Computed values

Crystal & Symmetry & Functional & Result \\
\hline
Li2PaPd5 & I4/mmm & DFT-r2SCAN & imaginary dielectric function ε2 (interband only) at 3 eV 17; imaginary dielectric function ε2 (interband only) at 5 eV 9.2 \\
V-Co-Ga compound VCoGa2 & No. 123 & DFT-r2SCAN & imaginary dielectric function ε2 (interband only) at 0.5 eV 62; imaginary dielectric function ε2 (interband only) at 0.75 eV 53; imaginary dielectric function ε2 (interband only) at 1 eV 41; imaginary dielectric function ε2 (interband only) at 1.25 eV 29; imaginary dielectric function ε2 (interband only) at 1.5 eV 23; imaginary dielectric function ε2 (interband only) at 2 eV 18 \\
NiIrSe4 (nickel iridium selenide) & No. 10 & r2SCAN+rVV10 & imaginary dielectric function ε2 (interband only) at 3 eV 9.5; imaginary dielectric function ε2 (interband only) at 5 eV 5.4 \\
Sc-Pd-Zn compound Sc2PdZn5 & No. 63 & DFT-r2SCAN & imaginary dielectric function ε2 (interband only) at 0.5 eV 93; imaginary dielectric function ε2 (interband only) at 0.75 eV 54; imaginary dielectric function ε2 (interband only) at 1 eV 43; imaginary dielectric function ε2 (interband only) at 1.25 eV 35; imaginary dielectric function ε2 (interband only) at 1.5 eV 25; imaginary dielectric function ε2 (interband only) at 2 eV 15 \\
Ti-V-Mo compound TiV5Mo4 & No. 123 & DFT-r2SCAN & imaginary dielectric function ε2 (interband only) at 3 eV 22; imaginary dielectric function ε2 (interband only) at 5 eV 13 \\
Ca5Mg2 & R-3m & DFT-r2SCAN & imaginary dielectric function ε2 (interband only) at 0.5 eV 83; imaginary dielectric function ε2 (interband only) at 0.75 eV 40; imaginary dielectric function ε2 (interband only) at 1 eV 18; imaginary dielectric function ε2 (interband only) at 1.25 eV 9.4; imaginary dielectric function ε2 (interband only) at 1.5 eV 7.7; imaginary dielectric function ε2 (interband only) at 2 eV 4.6 \\
Mg-Hf compound MgHf & No. 164 & DFT-r2SCAN & imaginary dielectric function ε2 (interband only) at 0.5 eV 85; imaginary dielectric function ε2 (interband only) at 0.75 eV 48; imaginary dielectric function ε2 (interband only) at 1 eV 36; imaginary dielectric function ε2 (interband only) at 1.25 eV 33; imaginary dielectric function ε2 (interband only) at 1.5 eV 38; imaginary dielectric function ε2 (interband only) at 2 eV 26 \\
Nb2RuB2 (niobium ruthenium boride) & No. 71 & DFT-r2SCAN & imaginary dielectric function ε2 (interband only) at 3 eV 17; imaginary dielectric function ε2 (interband only) at 5 eV 11 \\
La4P2TeS & No. 10 & r2SCAN+rVV10 & imaginary dielectric function ε2 (interband only) at 0.5 eV 9.1; imaginary dielectric function ε2 (interband only) at 0.75 eV 7.8; imaginary dielectric function ε2 (interband only) at 1 eV 3.8; imaginary dielectric function ε2 (interband only) at 1.25 eV 1.8; imaginary dielectric function ε2 (interband only) at 1.5 eV 0.99; imaginary dielectric function ε2 (interband only) at 2 eV 1.1 \\
TaNbSi2Sb2 & No. 99 & DFT-r2SCAN & imaginary dielectric function ε2 (interband only) at 0.5 eV 14; imaginary dielectric function ε2 (interband only) at 0.75 eV 14; imaginary dielectric function ε2 (interband only) at 1 eV 14; imaginary dielectric function ε2 (interband only) at 1.25 eV 14; imaginary dielectric function ε2 (interband only) at 1.5 eV 15; imaginary dielectric function ε2 (interband only) at 2 eV 16 \\
Ba3PdAs4 & Immm & r2SCAN+rVV10 & imaginary dielectric function ε2 (interband only) at 3 eV 11; imaginary dielectric function ε2 (interband only) at 5 eV 6.5 \\
Y-Pt-Sn compound Y4PtSn8 & No. 25 & DFT-r2SCAN & imaginary dielectric function ε2 (interband only) at 3 eV 15; imaginary dielectric function ε2 (interband only) at 5 eV 7.8 \\
CaRh6Sb3As & No. 187 & DFT-r2SCAN & imaginary dielectric function ε2 (interband only) at 0.5 eV 31; imaginary dielectric function ε2 (interband only) at 0.75 eV 25; imaginary dielectric function ε2 (interband only) at 1 eV 21; imaginary dielectric function ε2 (interband only) at 1.25 eV 25; imaginary dielectric function ε2 (interband only) at 1.5 eV 21; imaginary dielectric function ε2 (interband only) at 2 eV 20 \\
Y2Pd3AuGe4 & P-4m2 & DFT-r2SCAN & imaginary dielectric function ε2 (interband only) at 3 eV 10; imaginary dielectric function ε2 (interband only) at 5 eV 7.4 \\
Y3RuRh2 & P4/mmm & DFT-r2SCAN & imaginary dielectric function ε2 (interband only) at 3 eV 9.5; imaginary dielectric function ε2 (interband only) at 5 eV 9.6 \\
La-Mg-Ir compound LaMgIr & No. 62 & DFT-r2SCAN & imaginary dielectric function ε2 (interband only) at 0.5 eV 69; imaginary dielectric function ε2 (interband only) at 0.75 eV 41; imaginary dielectric function ε2 (interband only) at 1 eV 34; imaginary dielectric function ε2 (interband only) at 1.25 eV 30; imaginary dielectric function ε2 (interband only) at 1.5 eV 22; imaginary dielectric function ε2 (interband only) at 2 eV 20 \\
Y-Au-Al compound Y3Au4Al4 & No. 71 & DFT-r2SCAN & imaginary dielectric function ε2 (interband only) at 3 eV 13; imaginary dielectric function ε2 (interband only) at 5 eV 7.5 \\
V-Mn-Ru compound V4MnRu & No. 123 & DFT-r2SCAN & imaginary dielectric function ε2 (interband only) at 3 eV 29; imaginary dielectric function ε2 (interband only) at 5 eV 10 \\
Sc-Hf compound ScHf3 & No. 25 & DFT-r2SCAN & imaginary dielectric function ε2 (interband only) at 3 eV 18; imaginary dielectric function ε2 (interband only) at 5 eV 6.2 \\
CaSnAs (calcium tin arsenide) & No. 129 & r2SCAN+rVV10 & imaginary dielectric function ε2 (interband only) at 3 eV 10; imaginary dielectric function ε2 (interband only) at 5 eV 8.7 \\
V-Mn compound VMn & No. 221 & DFT-r2SCAN & imaginary dielectric function ε2 (interband only) at 0.5 eV 29; imaginary dielectric function ε2 (interband only) at 0.75 eV 27; imaginary dielectric function ε2 (interband only) at 1 eV 19; imaginary dielectric function ε2 (interband only) at 1.25 eV 25; imaginary dielectric function ε2 (interband only) at 1.5 eV 23; imaginary dielectric function ε2 (interband only) at 2 eV 17 \\
Ca-Sn compound Ca3Sn & No. 194 & DFT-r2SCAN & imaginary dielectric function ε2 (interband only) at 0.5 eV 14; imaginary dielectric function ε2 (interband only) at 0.75 eV 11; imaginary dielectric function ε2 (interband only) at 1 eV 8.8; imaginary dielectric function ε2 (interband only) at 1.25 eV 12; imaginary dielectric function ε2 (interband only) at 1.5 eV 18; imaginary dielectric function ε2 (interband only) at 2 eV 19 \\
Ca-Cu-Zn compound CaCuZn6 & No. 123 & DFT-r2SCAN & imaginary dielectric function ε2 (interband only) at 3 eV 4.0; imaginary dielectric function ε2 (interband only) at 5 eV 3.6 \\
La-Mg-Cu compound LaMg4Cu & No. 51 & DFT-r2SCAN & imaginary dielectric function ε2 (interband only) at 0.5 eV 70; imaginary dielectric function ε2 (interband only) at 0.75 eV 54; imaginary dielectric function ε2 (interband only) at 1 eV 50; imaginary dielectric function ε2 (interband only) at 1.25 eV 36; imaginary dielectric function ε2 (interband only) at 1.5 eV 31; imaginary dielectric function ε2 (interband only) at 2 eV 19 \\